Simulation summary

| compound | symmetry | case | functional | remark | result |
|---|---|---|---|---|---|
| beta-Si3N4 | - | (Si(N)–Mg(Si)) defect complex, charge +3, C1 but nearly Cs symmetry, local vibrational mode: the 2nd highest of 2, mostly of atoms other than the defect's Si, in a phonon gap | PBEsol at r2SCAN's lattice | its lab check passed, but had no case like this; may depend on the cell's size and k-points; may lie within the host's longitudinal optical band | ω_harm 755 cm⁻¹ |
| gas-phase ligand exchange Nb((CH3)3CN)(N(CH3)2)3 + AlCl3 → Nb((CH3)3CN)(N(CH3)2)2Cl + Al(N(CH3)2)Cl2 | - | - | PBE0-D3(BJ)//ωB97X-D3(BJ) | not checked against measurements | enthalpy of reaction at 298 K -49.1 kJ/mol |
| CoSi2 | Fm-3m | (100) surface, outer planes as cut: Si2/Co/Si2/Co at depths of 0.0/1.3/2.7/4.0 Å | RPBE//rev-vdW-DF2 | not checked against measurements | surface energy σ (at mid-range chemical potentials) 1.68 J/m² |
| gas-phase reaction GeEt2 → GeHEt + C2H4 | - | - | PBE0-D3(BJ) | not checked against measurements; the saddle lies below the separated products | ΔH‡ (298 K), one step 63.7 kJ/mol; molar entropy of activation for one step at 298 K and 1 bar -13 J/(mol K) |